Computed values

Task: estimate the optB88-vdW result for a tin dopant on a titanium site (Sn_Ti) (7-fold site) in Ti5Se4 [I4/m] (1 out of 15) (remark: doubtful: it includes the strain energy of another functional's geometry).
Answer: substitution energy 3.03 eV

Q: What does PBEsol give for Br substituting for B in AlB2-type VB2 [P6/mmm] (1 in 16) (remark: doubtful: the cell isn't fully relaxed)?
A: The substitution energy is 9.81 eV.

Q: What does HSE06 give for a bismuth dopant on a magnesium site (Bi_Mg) (site 3 of 3) in Mg3Cd3S5Se [Pm] (1 out of 6) (remark: doubtful: it includes the strain energy of another functional's geometry)?
A: The substitution energy is 4.25 eV.

Q: What does optB88-vdW give for an aluminum dopant on a lead site (Al_Pb) (next to 6 Te) in Pb7S2Te5 [P-1] (1 out of 14) (remark: doubtful: it includes the strain energy of another functional's geometry)?
A: The substitution energy is 0.51 eV.